DFT results

Formula & Symmetry & System & Theory & Isomer shift (IS) at the Sn site relative to CaSnO$_3$ or SnO$_2$ [mm/s] & Sn Mössbauer ΔE$_Q$ [mm/s] & tin electric field gradient (V$_{zz}$) [×10²¹ V/m²] & tin electric field gradient (EFG) asymmetry parameter \\
\hline
SnZn$_2$SiP$_4$ & I-4 & 119Sn Mössbauer parameters & r2SCAN & 1.63 & 0.11 & -1.27 & 0.00 \\
Sn$_4$IrMg & I4/mcm & 119Sn Mössbauer parameters & r2SCAN & 2.31 & 0.46 & -4.90 & 0.94 \\
SnGa$_4$Zn$_4$ & C2/m & 119Sn Mössbauer parameters & r2SCAN & 2.49 & 1.11 & -13.3 & 0.26 \\
Sn$_2$FeZr$_3$Hf$_3$ & P-62m & 119Sn Mössbauer parameters & r2SCAN & 1.70 & -1.10 & 13.2 & 0.06 \\